## bilayer of H-MoSeTe (Se-Mo-Te from the bottom) with its upper layer shifted 5/6 of the cell's long diagonal from AbA AcA stacking, sites lettered from the bottom, anions in capitals, AbA BaB is at 1/3
r2SCAN+rVV10 results
remark: not checked against measurements
energy relative to AbA BaB stacking: 58.06 meV per unit cell
perpendicular distance between facing atomic planes of neighbouring layers: 3.775 angstrom
out-of-plane potential difference (top minus bottom, in vacuum): 1438.5 mV